r2SCAN+rVV10 run on Ta (100) grown on Ba2ZrS4 (001) (remark: this method failed a lab check: work of separation) finished: work of separation per unit area = 1.49 J m⁻²
r2SCAN+rVV10 run on tetragonal GeO2 (101) grown on AlInN2 (010) [wurtzite (10-10)], lattice match 3 finished: work of separation per unit area = 1.19 J m⁻², smallest cross-interface atomic separation = 1.98 Å, potential step due to the interface dipole = 1.25 eV
r2SCAN+rVV10 with HSE06 band edges run on P42/ncm AuI(001) on Pnma PbCl2(100) finished: ΔEv (film relative to the substrate) = 3.12 eV, ΔEc (film relative to the substrate) = 0.964 eV
RPBE run on LiNb2O5 (Cmcm, #63), compare: mixture finished: RPBE equilibrium volume = 13.11 Å^3/atom, ΔEf (RPBE) = -2.402 eV per atom
r2SCAN+rVV10 with HSE06 band edges run on RbLuSe2 (10-14)/ZrSiO4 (110) heterostructure finished: ΔEv (film relative to the substrate) = 4.11 eV, ΔEc (film relative to the substrate) = 0.277 eV
r2SCAN+rVV10 run on La2Zr2O7 (110) grown on CdZnTe2 (100) [zincblende (110)] finished: work of separation per unit area = 0.479 J m⁻², smallest cross-interface atomic separation = 1.92 Å, potential step due to the interface dipole = -1.26 eV
r2SCAN+rVV10 run on monolayer WTe2 stacked on monolayer MoSeS finished: interface binding energy = 17.6 meV/Å^2, vdW gap width = 3.61 Å, interface dipole barrier = -0.143 eV
r2SCAN with hybrid band edges run on a-Ta0.7La0.3O1.89N0.21 gate dielectric on 4H-SiC (remark: a learned potential made the glass; this method failed a lab check: barrier for electrons) finished: conduction band offset (insulator relative to the semiconductor) = 0.0910 eV
r2SCAN+rVV10 with HSE06 band edges run on RbNdSe2 (10-14)/cubic GeTe (110) heterostructure, lattice match 2 (remark: 4f levels left out) finished: ΔEv (film relative to the substrate) = -1.25 eV, ΔEc (film relative to the substrate) = 0.973 eV
r2SCAN+rVV10 run on MgB2 (10-11) grown on CuAl (11-2) finished: work of separation per unit area = 2.49 J m⁻², smallest cross-interface atomic separation = 2.14 Å, contact potential difference V_CPD = -0.781 eV
r2SCAN+rVV10 run on Fm-3m Ag(110) on Pnma ScAlO3(100) finished: smallest cross-interface atomic separation = 2.26 Å, potential step due to the interface dipole = 0.156 eV
r2SCAN run on Cu2ZnZr (Fm-3m, #225) finished: density ρ = 8.06 g/cm3, signed distance to the hull of all other phases (positive above) = -3 meV per atom, cohesive energy Ec = 3.99 eV per atom, DOS(EF) = 0.31 per eV per atom